First-principles data

At the rev-vdW-DF2 level, Sn₂Ge₂SSe₂Te [Pm] (at 1.5 GPa) shows an a-axis length of 4.480 angstrom, a unit-cell parameter b of 4.026 angstrom, a length of lattice vector c of 22.29 angstrom, a theoretical density of 5.785 g/cm^3, a mean nearest-neighbour distance of 2.652 angstrom and a shortest Se–neighbor distance in the first coordination shell of 2.560 angstrom.
According to PBE, BaSrTiRuO₆ [P4mm] has an a-axis length of 3.972 angstrom, a length of lattice vector c of 8.044 angstrom, a theoretical density of 6.149 g/cm^3, a mean nearest-neighbour distance of 2.137 angstrom, a shortest O–neighbor distance in the first coordination shell of 1.914 angstrom and a longest O bond length in the first coordination shell of 2.059 angstrom.